Computed values

Calculations on SrSi4O9 (No. 5) with HISS yield a lowest optical phonon at the zone centre (negative if imaginary) of 68.48 cm⁻¹.
With rVV10, we obtain for Li2ReI6 (No. 162) (remark: not the ground state) a lowest optical phonon at the zone centre (negative if imaginary) of 42.45 cm⁻¹.
Calculations on Nb5O2 (No. 139) with rVV10 yield a lowest optical phonon at the zone centre (negative if imaginary) of 74.99 cm⁻¹.
With PET-MAD-S 1.6 (machine-learned potential), we obtain for Sr2Ba2Mg2P2BiSb (Cm) a lowest optical phonon at the zone centre (negative if imaginary) of 44.27 cm⁻¹.
Calculations on Pt4Co4Ga (No. 139) with DFT-PBEsol yield a lowest optical phonon at the zone centre (negative if imaginary) of 91.31 cm⁻¹.
With PET-OMat-S (machine-learned potential), we obtain for Y2GaAl (No. 123) a lowest optical phonon at the zone centre (negative if imaginary) of 109.1 cm⁻¹.
With DFT (r2SCAN), we obtain for Cd4S2SeTe (No. 156) a lowest optical phonon at the zone centre (negative if imaginary) of 25.11 cm⁻¹.
With MACE-MPA-0 (machine-learned potential), we obtain for MoPtCo (No. 11) a lowest optical phonon at the zone centre (negative if imaginary) of 105.7 cm⁻¹.
Calculations on BeZn4Se3Te2 (No. 44) with SevenNet-l3i5 (machine-learned potential) yield a lowest optical phonon at the zone centre (negative if imaginary) of 39.84 cm⁻¹.
Calculations on PbB2SnO6 (No. 148) with MACE-MPA-0 (machine-learned potential) yield a lowest optical phonon at the zone centre (negative if imaginary) of 78.50 cm⁻¹.
With PET-OMat-S (machine-learned potential), we obtain for SrY4Te5 (No. 166) a lowest optical phonon at the zone centre (negative if imaginary) of 45.13 cm⁻¹.
With PET-MAD-S 1.6 (machine-learned potential), we obtain for ZnTiPt6 (No. 123) a lowest optical phonon at the zone centre (negative if imaginary) of 74.82 cm⁻¹.
With DFT-PBEsol, we obtain for TaIr3 (No. 166) a lowest optical phonon at the zone centre (negative if imaginary) of 106.8 cm⁻¹.
With DFT (r2SCAN), we obtain for Zr2FeIr2CoGa2 (P-4m2) (remark: doubtful) a lowest optical phonon at the zone centre (negative if imaginary) of -265.1 cm⁻¹.
With SevenNet-0 (machine-learned potential), we obtain for IrPt2AgO6 (No. 146) a lowest optical phonon at the zone centre (negative if imaginary) of 52.48 cm⁻¹.
With PET-OMAD-S (machine-learned potential), we obtain for InAl2N2P (P3m1) a lowest optical phonon at the zone centre (negative if imaginary) of 98.22 cm⁻¹.